Task: estimate the r2SCAN result for IrTi₇ in I4/mmm.
Answer: density of states within about 0.2 eV of the Fermi level 1.528 states/eV per atom and energy relative to the Fm-3m structure -127.9 meV/atom